Computed values

Task: estimate the r2SCAN+U result for popovite (Cu5O2(AsO4)2).
Answer: density 5.13 g/cm³ and energy above competing phases 14 meV/atom

Task: estimate the DFT (r2SCAN) result for PrNi3 (space group R-3m) (remark: 4f moments left out; the magnetic order is undecided).
Answer: magnetic moment 0.13 μB/atom
Experiment gives it a saturation moment per atom of 0.393 μB (probably not fully saturated).

Task: estimate the r2SCAN+rVV10 result for CdInSbTe (space group R3m, No. 160).
Answer: formation energy -0.34 eV/atom

Q: What does DFT (r2SCAN) give for Sr2Fe2O7 (space group Fd-3m)?
A: The density is 5.06 g/cm³, the energy above competing phases is 247 meV/atom, the cohesive energy is 4.81 eV/atom and the states at Fermi level is 0.22 per eV per atom.

Q: What does DFT (r2SCAN) give for a (011)-oriented surface of MnP-type PtGe?
A: The adsorption energy of H by r2SCAN is -0.25 eV, the adsorption energy of O by r2SCAN is 1.16 eV and the adsorption energy of H less that of O by r2SCAN is -1.40 eV.

Task: estimate the r2SCAN+rVV10 result for Cu8Mg16In7TaSe32 (space group P1, No. 1).
Answer: bulk modulus 55 GPa

Task: estimate the r2SCAN, against HSE06's band edges result for Co on the Ge site in ZnBeGe2N4 (space group I-4, No. 82).
Answer: defect's donor level, below the conduction-band bottom 2.63 eV, defect's acceptor level, above the valence-band top 1.88 eV and defect's deepest level, from the nearer band edge 1.88 eV

Q: What does r2SCAN+rVV10 give for Pr2PdBi4 (space group P-4m2, No. 115)?
A: The density is 9.86 g/cm³, the energy above competing phases is 21 meV/atom and the states at Fermi level is 0.46 per eV per atom.

Q: What does DFT (PBEsol) give for a (110)-oriented surface of Zr4TaAl3 (space group I4/mcm, No. 140)?
A: The work function is 4.13 eV.

Q: What does HSEsol give for Cd3Zn8BeTe12 (space group P1, No. 1)?
A: The magnetic moment is 0.00 μB/atom.

Task: estimate the DFT (r2SCAN) result for AuThN (space group P4/nmm, No. 129).
Answer: density 12.07 g/cm³, energy above competing phases -13 meV/atom, cohesive energy 6.14 eV/atom and states at Fermi level 0.03 per eV per atom

Task: estimate the DFT (r2SCAN) result for a (110)-oriented surface of Y2Ta3Ge4 (space group P2_1/c, No. 14).
Answer: work function 2.93 eV

Q: What does DFT (r2SCAN) give for the (100) surface of AuRuTe4 (space group P2/m)?
A: The work function is 5.10 eV.

Task: estimate the DFT (r2SCAN) result for Zr4FePt (space group I422, No. 97).
Answer: volume 19.9 Å³/atom

Q: What does DFT (r2SCAN) give for a (11-21)-oriented surface of Zr5Sn3P (space group P6_3/mcm, No. 193)?
A: The surface energy is 1.73 J/m2.

Task: estimate the RPBE result for the (111) surface of ZrZn2In (space group P4/mmm).
Answer: adsorption energy of O by RPBE -1.31 eV, adsorption energy of CO by RPBE -1.31 eV and adsorption energy of O less that of CO by RPBE 0.00 eV

Q: What does r2SCAN+U give for La4Co3FeO12 (space group P-1, No. 2)?
A: The largest atomic moment is 3.88 μB, the magnetisation is 0.45 T and the lead of parallel spins over the best other order is 24 meV per magnetic atom.

Q: What does DFT (r2SCAN) give for MgZn3O4 (space group Cm, No. 8)?
A: The formation energy is -1.95 eV/atom.

Q: What does r2SCAN+rVV10 give for BiMoO4 (space group Cmcm)?
A: The magnetic moment is 0.00 μB/atom.

Task: estimate the DFT (r2SCAN) result for Sc4Ni3Ir (space group Pmmm, No. 47).
Answer: calculated band gap 0.00 eV

Q: What does DFT (r2SCAN) give for Hf5Sn3 (space group P6_3/mcm, No. 193)?
A: The energy of the cheapest swap of two unlike atoms is 3.06 eV.

Task: estimate the DFT (r2SCAN) result for a (0001)-oriented surface of LaIr2O6 (space group P-31m, No. 162) (remark: on (0001), next to La and O).
Answer: energy of H2's fragments side by side in r2SCAN 0.32 eV

Q: What does derived from the study of a defect (r2SCAN, against HSE06's band edges), and from the study of self-trapping (r2SCAN, with the carrier's self-interaction removed) give for interstitial H in CaZnSi3O8 (space group P-1)?
A: The cost of replacing a hole by a proton is -1.24 eV.

Q: What does DFT (r2SCAN) give for Ni2Ge (space group Pnma, No. 62)?
A: The density is 9.10 g/cm³, the cohesive energy is 4.65 eV/atom and the states at Fermi level is 0.506 per eV per atom.

Task: estimate the DFT (r2SCAN) result for a (11-20)-oriented surface of ferroelectric LiTaO3 (space group R3c, No. 161).
Answer: adsorption energy of whole H2 in r2SCAN -0.17 eV

Q: What does DFT (r2SCAN) give for Hf16Mo16C31S (space group R3m, No. 160) (nonmagnetic calculation)?
A: The formation energy is -0.52 eV/atom.

Q: What does r2SCAN+rVV10 give for Lu3SeS2 (space group P-3m1, No. 164)?
A: The volume is 19.9 Å³/atom.

Q: What does G₀W₀@r2SCAN (with r2SCAN's spin-orbit coupling added) give for BiScO4 (space group P2/c)?
A: The calculated excess of the least direct gap over the band gap by G0W0 with spin-orbit coupling is 0.05 eV.

Q: What does DFT (PBEsol) give for Y2Ni2In (space group Cmmm, No. 65)?
A: The bulk modulus is 87 GPa.

Q: What does RPBE give for a (010)-oriented surface of LiCu2O2 (space group Pnma, No. 62) (remark: relaxed again to a volume 9% larger than its try's)?
A: The adsorption energy of CH3 by RPBE is 0.40 eV.

Q: What does DFT (r2SCAN) give for ScNi2Ge (space group P63/mmc)?
A: The magnetic moment is 0.00 μB/atom.

Task: estimate the DFT (r2SCAN) result for a neutral O vacancy in In2Si2O7 (space group C2/m, No. 12).
Answer: change of the net moment by a vacancy 0.00 μB